Calculated properties

clean Ta(110) surface, surface Ta atom (bonded to 10 Ta, and to 2 C of the adsorbate; 0.1 Å above the adsorbate-free surface's top heavy atom) beside intact adsorbed HfCp(NMe2)3, θ = 0.81 nm⁻²; r2SCAN+rVV10 (remark: partly dissociated, with a bond stretched by over 18%); shortest bond length Ta-Ta 2.80 Å; longest bond length Ta-Ta 3.43 Å; shortest bond length Ta-C (to the adsorbate) 2.56 Å; longest bond length Ta-C (to the adsorbate) 2.63 Å
ZnGaInO4 [P2/m, no. 10], W substituting for Ga (WGa), row-ordered Ga/Zn, charge state +1, S = 1, approximately Cs symmetry; r2SCAN on HSE06 geometries; net spin on all the Ga atoms 0.04 electrons; net spin on all the In atoms 0.03 electrons; net spin on all the O atoms 0.49 electrons; net spin on all the W atoms 1.41 electrons; net spin on all the Zn atoms 0.03 electrons
decomposition of adsorbed Si2Cl6 to adsorbed SiCl2SiCl3 and adsorbed Cl on silicon-terminated tetragonal MoSi2(112) with 6.5 preadsorbed chlorine atoms per square nanometer, surface cell area 1.24 nm²; r2SCAN+rVV10//rev-vdW-DF2 (remark: the same calculation in rev-vdW-DF2 missed its lab check on clean surfaces' barriers; the saddle has no imaginary mode on a rigid slab; the surface itself rearranges; the layer rearranges into a higher form than its reference, and a lower one may exist; may include a further rebuilding of the surface; the barrier may be too low, as DFT didn't follow the whole path); energy of the transition state relative to the gas-phase reactant 1.21 eV
wurtzite AlN [P63mc], interstitial Co, charge +1, 2 unpaired electrons; DFT-PBEsol; on-site force constant of Co (softest direction) 8.3 eV/Å²; on-site force constant of Co (intermediate direction) 19.1 eV/Å²; on-site force constant of Co (stiffest direction) 19.1 eV/Å²